InTa2S4 (#44), temperature: 1200 by PET-MAD => linear thermal expansivity α averaged over 300–1200 K in MD with a foundation potential 18.8 ppm/K